First-principles data

## WFe4Pd in F-43m
DFT-r2SCAN results
plasma frequency: 3.72 eV
rms Fermi velocity: 3.16 ×10⁵ m/s
resistivity times mean free path: 11.9 ×10⁻¹⁶ Ω m²
spin polarisation of current: -4 %

## C15 HfCo2
r2SCAN+SOC results
orbital moments (spins along a, Hf): -0.024 μB
orbital moments (spins along a, Co): 0.085 μB